Calculated properties

r2SCAN, with a whole hole predicts that K2PtC2 in P-3m1 (element: C, hole: whole) has a first inflection of the C K edge with a whole hole of 283.5 eV, a first peak of the C K edge with a whole hole of 284.4 eV, a cross-section at the first peak of the C K edge with a whole hole of 2.417 Mb and a tallest peak of the C K edge with a whole hole of 286.9 eV.

r2SCAN, with a whole hole predicts that CCl2F2 in Fdd2 (element: C, hole: whole) has a first inflection of the C K edge with a whole hole of 292.0 eV, a first peak of the C K edge with a whole hole of 292.4 eV, a cross-section at the first peak of the C K edge with a whole hole of 9.821 Mb and a tallest peak of the C K edge with a whole hole of 294.2 eV.